Computed values

- Ag2K8MoS8 (space group P2/c, #13): r²SCAN magnetization M 0.00 μB/atom
- AlIrSi (space group Pnma, #62): r²SCAN magnetization M 0.00 μB/atom
- GaP4Si2Zn (space group C2, #5): r2SCAN+rVV10 density 3.40 g cm⁻³, E_compound − E_competing phases 33 meV/atom, atomization energy per atom 3.90 eV atom⁻¹
- NbCrSn4 (space group F222), (001) surface: PBEsol E_vac − EF 4.50 eV
- HfSe3Te2 (space group Cmcm, #63): r2SCAN+rVV10 enthalpy of formation -0.72 eV atom⁻¹
- HgI2SeZn (space group Cm, #8): HSE06 calculated energy band gap 2.25 eV
- Ba7Ir5Ni5O30Rb3 (space group R3m, #160): r²SCAN (remark: the magnetic order is undecided) magnetization M 0.16 μB/atom
- Li4Nb2Ni3O16Pd3 (space group C2/m, #12), double counting: following, bands: r2scan, kelvin: 600: r2SCAN+DMFT at 600 K, paramagnetic paramagnetic DFT+DMFT gap 1.6 eV, maximum persistent local magnetic moment along one axis in the paramagnetic state (DMFT) 1.86 μ_B, largest DMFT instantaneous on-site magnetic moment (z component) 1.90 μ_B
- BFe5Si2 (space group I4/mcm, #140), (112) surface plane: r²SCAN specific surface energy 1.99 J/m^2
- ReSiZr (space group P-62m, #189), (10-11) surface plane: r²SCAN specific surface energy 2.86 J/m^2
- Ir2Te6W (space group R3m, #160): r2SCAN+rVV10 enthalpy of formation -0.19 eV atom⁻¹
- Y2Mn3P4 (space group Cmce): r2SCAN+rVV10 largest local moment 3.61 μ_B, saturation magnetization 0.29 T, magnitude of the spin polarization at the Fermi level 24 %, energy by which FM order is favored over the best competing order -121 meV per magnetic atom
- TiTa2O7 (space group P21/c), no spin: r2SCAN+rVV10 density 7.64 g cm⁻³, atomization energy per atom 7.35 eV atom⁻¹
- MoS8Ta3 (space group Cm, #8): r2SCAN+rVV10 enthalpy of formation -1.15 eV atom⁻¹
- CuCo2O4 (space group P-1): r2SCAN+U density 6.00 g cm⁻³, E_compound − E_competing phases 81 meV/atom
- InSbSiSe5 (space group P21/c): r2SCAN+rVV10 density 5.01 g cm⁻³, E_compound − E_competing phases 14 meV/atom, atomization energy per atom 3.45 eV atom⁻¹
- BF8Ta (space group C2/m, #12): r²SCAN calculated energy band gap 6.02 eV
- BaCrO6RuSr (space group P6_3mc, #186): r²SCAN enthalpy of formation -2.42 eV atom⁻¹
- La2NiRuO6 (space group P21/c): r2SCANh calculated energy band gap 1.24 eV
- Ag2O5Si (space group P2_1, #4): r²SCAN density 5.25 g cm⁻³, E_compound − E_competing phases 96 meV/atom, atomization energy per atom 4.19 eV atom⁻¹
- GeO6RuSi (space group P2_1, #4): r²SCAN density 4.98 g cm⁻³, E_compound − E_competing phases 69 meV/atom, atomization energy per atom 5.49 eV atom⁻¹
- FeO4Ru (space group I4_1md, #109): HSE06 calculated direct band gap 1.48 eV
- C4Ga5 (space group P-1, #2): r²SCAN mean atomic volume 14.6 Å^3/atom
- Ba10Mo10O29 (space group P4/m, #83), double counting: following, bands: r2scan, kelvin: 600: r2SCAN+DMFT at 600 K, paramagnetic DMFT gap in the paramagnetic phase 0.0 eV, maximum persistent local magnetic moment along one axis in the paramagnetic state (DMFT) 1.61 μ_B, largest DMFT instantaneous on-site magnetic moment (z component) 2.27 μ_B